Calculated properties

When CsSnClIBr (P4/mmm) (-2.4% uniaxial strain along [100]) is calculated with PET-OMAD-S (machine-learned potential), the energy relative to the unstrained cell is 3.602 meV/atom and the uniaxial stress, positive in tension is -1.280 GPa.
We ran MACE-MPA-0 (machine-learned potential) on trigonal Nb2C (P-3m1, trigonal) (biaxially strained by +1.6% in the (0001) plane) and found that its volume is 14.3 Å³ per atom.
When orthorhombic ZrTa2NbN4 (Cmmm, orthorhombic) (3 GPa) is calculated with r2SCAN, the density of states within about 0.2 eV of the Fermi level is 0.367 states/eV per atom.
When LuAlGa2O6 (Cm) is calculated with PBE, the mean electron effective mass is 0.33 electron masses.
When trigonal Zr2HfO6 (P-3m1, trigonal) is calculated with SevenNet-l3i5+D3(BJ) (machine-learned potential), the formation energy is -3.42 eV per atom.
When a two-dimensional crystal of WS2 (εxx = +4.5%, other strain components zero, x ∥ shortest lattice vector) is calculated with PBE (remark: without LO-TO splitting), the highest zone-center phonon frequency is 415 cm⁻¹.
We ran PBE on Sc2CoRuO6 (C2/m) and found that its mean distance from the Ru site to its 6 nearest neighbours is 2.018 Å.
When orthorhombic Sr2ScVO5 (Ima2, orthorhombic) is calculated with PBE+U, the volume is 14.9 Å³ per atom.
When trigonal WVS2Te2 (P3m1, trigonal) (biaxially strained by +4.5% in the (0001) plane) is calculated with PBE+D3(BJ), the volume is 21.6 Å³ per atom.
We ran MACE-MPA-0 (machine-learned potential) on trigonal TiCo2Al3 (P-3m1, trigonal) and found that its volume is 13.7 Å³ per atom.
We ran GFN1-xTB (tight binding) on monoclinic InGa5N6 (Cm, monoclinic) (biaxially strained by +2% in the (001) plane) and found that its energy relative to the unstrained cell is 5.307 meV/atom and its mean in-plane stress, positive in tension is 3.059 GPa.
When trigonal Nb4V2C3N3 (P3m1, trigonal) is calculated with PET-OMat-S (machine-learned potential), the bulk modulus is 269 GPa.